{"compound": "chalcopyrite zinc germanium phosphide", "space_group": "I-42d, no. 122", "system": "+3.6% biaxial strain in the (001) plane, other dimensions held", "method": "HSE06 hybrid DFT", "calculated E_gap [eV]": 1.79, "experiment": "unstrained ZnGeP2 (chalcopyrite, I-42d): band gap 2.2 eV (0 K, direct)"}
{"compound": "Ca2In2I3Cl3", "space_group": "Cm", "method": "SevenNet-l3i5 (machine-learned potential)", "E_form [eV/atom]": -1.54}
{"compound": "CdGeO5Sn", "space_group": "C2/c, no. 15", "method": "MACE-MPA-0 (machine-learned potential)", "remark": "without LO-TO splitting", "maximum zone-center phonon frequency (no LO-TO splitting) [cm^-1]": 772}
{"compound": "C2Cs2MgO6", "space_group": "R-3m, no. 166", "method": "MACE-MPA-0 (machine-learned potential)", "V/N [Å3/atom]": 16.6}
{"compound": "PS4Sc4", "space_group": "I4/m, no. 87", "method": "r2SCAN meta-GGA", "crystallographic density D_x [g/cm³]": 3.149, "avg. NN distance r_NN [Å]": 2.556, "unit cell dimension a [Å]": 8.274, "c [Å]": 5.223, "average distance from the P site to its 4 nearest neighbors [Å]": 2.534}
{"compound": "As2In4NSb", "space_group": "P3m1, no. 156", "method": "BEEF-vdW", "V/N [Å3/atom]": 28.2}
{"compound": "AlBN2", "space_group": "Pmc21", "method": "DFT (PBEsol)", "bulk modulus [GPa]": 267}
{"compound": "Ca3Zn", "space_group": "Pm-3m, no. 221", "system": "on the lattice of Ca3Mg", "method": "r2SCAN-L", "electronic DOS in a window of about ±0.2 eV centered on the Fermi energy [states/eV per atom]": 1.115}
{"compound": "TiPtTe4", "space_group": "P-3m1", "method": "DFT-LDA", "V/N [Å3/atom]": 24.6}
{"compound": "La4O12Ti3", "space_group": "R-3, no. 148", "system": "+0.75% biaxial strain in the (0001) plane", "method": "DFT (PBEsol)", "elastic strain energy [meV per atom]": 1.434, "direction-averaged in-plane stress σ_ip (positive for tension) [GPa]": 2.525}
{"compound": "FeNbO6PbSr", "space_group": "F-43m, no. 216", "method": "HSE06 hybrid DFT", "remark": "not the ground state; doubtful: two programs disagree under PBEsol", "crystallographic density D_x [g/cm³]": 7.110, "avg. NN distance r_NN [Å]": 2.143, "unit cell dimension a [Å]": 7.959, "mean interatomic distance between strontium and its 12 nearest neighbouring atoms [Å]": 2.814}
{"compound": "ordered HgSe0.5Te0.5", "space_group": "R3m, no. 160", "system": "+4.5% biaxial strain in the (11-20) plane", "method": "DFT (PBEsol)", "V/N [Å3/atom]": 33.1}
{"compound": "HfS2Se6SiSn2", "space_group": "Cm, no. 8", "method": "r2SCAN meta-GGA", "remark": "doubtful: it includes the strain energy of another functional's geometry", "E_form [eV/atom]": -0.66}
{"compound": "Ga2GeN4Zn", "space_group": "Pmm2, no. 25", "method": "r2SCAN meta-GGA", "V/N [Å3/atom]": 11.5}
{"compound": "C15 MgZn2", "method": "MS0", "electronic DOS in a window of about ±0.2 eV centered on the Fermi energy [states/eV per atom]": 0.221}
{"compound": "Al3Hg3O2SSb3", "space_group": "Cm, no. 8", "method": "AM05", "remark": "doubtful: it includes the strain energy of another functional's geometry", "E_form [eV/atom]": -0.39}